a free-standing (110) film of 8 cation layers cut from monoclinic (P21/c) ZrO2, with 2 H2O taken up on each face per 39 Å² cell
functional: PBEsol on r²SCAN+rVV10 geometries
remark: not checked against measurements; sensitive to the arrangement of H
abs. face-to-face vacuum-level offset: 0.02 eV